{"formula": "CsCuZrSe3", "sg": "Cmcm", "case": "temperature: 300, doping: 20", "xc": "a constant relaxation time in r2SCAN", "Seebeck coefficient at 300 K and an electron concentration of 10²⁰ cm⁻³ in the constant relaxation time approximation [μV/K]": -228, "p-type Seebeck coefficient S (CRTA, p = 10²⁰ cm⁻³, T = 300 K) [μV/K]": 107}